Crystal	Space group	Method	K_0 [GPa]
Be4CoSi	F-43m	r²SCAN	166
Nb2Ga5Ge	P-4m2	r²SCAN	131
Ti4V2NiPd	Pmmm	r²SCAN	145
InPd2KGe	P4/nmm	r²SCAN+rVV10	45
SnFe8Cs8Si15O48	P1	r²SCAN+U	40
Pt2Sc4Th2SrBaGe2N2	Pmma	r²SCAN	58
Ga4LiAs3Se2	I-4m2	r²SCAN+rVV10	58
W4V5S	Cmcm	r²SCAN	249
HgCu3TeI3	R3m	r²SCAN	37
Na2FeO4	Cmcm	r²SCAN+U+rVV10	48
Ir2Cu3	P-3m1	r²SCAN	227
Pa2Pt2Y2Ce7O24	Immm	r²SCAN	196
FeAl8(AsO4)9	C2	r²SCAN+U	34
Sn7BeCo16Fe7P	I4mm	r²SCAN	184
Fe6MoAs4	I4mm	r²SCAN	69
Ta3Hf3C5	Cm	r²SCAN	240
MgMnV2O8	C2/m	r²SCAN+U	90
Rh2Zr	Pnma	r²SCAN	203
AgIr2P2Cl	I4/mmm	r²SCAN	92
In3Ta6C4	P-6m2	GGA-PBEsol	196
Cs2Rh2PtGe3	Cmcm	GGA-PBEsol	34
Th2SiC	R-3m	r²SCAN+rVV10	117
Hf2TiSi4SbSe	Amm2	r²SCAN	117
SrSiC3	P6/mmm	r²SCAN	110